DFT results

reactant complex of the gas-phase protolysis Ir(acac)(CO)2 + HN(CH3)2 → Ir(N(CH3)2)(CO)2 + Hacac, singlet; Hacac: acetylacetone (enol), acac: acetylacetonate by ωB97M-V//ωB97X-D3(BJ) (remark: not checked against measurements) => H_rel (298 K, separated reactants as zero) -17.5 kJ mol⁻¹
the product complex of the gas-phase abstraction Ti(CH3)Cl3 + H → Ti(CH3)Cl2 + HCl, doublet by PW6B95-D3(BJ)//ωB97X-D3(BJ) (remark: not checked against measurements) => H_rel (298 K, separated reactants as zero) -62.7 kJ mol⁻¹
encounter complex of Al(CH₃)₃ and (CH₃)₃CNH₂ in the gas-phase protolysis yielding Al((CH₃)₃CNH)(CH₃)₂ and CH₄, 2S+1 = 1 by PW6B95-D3(BJ)//ωB97X-D3(BJ) (remark: not checked against measurements) => H_rel (298 K, separated reactants as zero) -108.2 kJ mol⁻¹
post-abstraction complex for MoOCl₃ + CH₃ → MoOCl₂ + CH₃Cl (gas phase), triplet multiplicity by r²SCAN-D4//ωB97X-D3(BJ) (remark: not checked against measurements) => H_rel (298 K, separated reactants as zero) -28.0 kJ mol⁻¹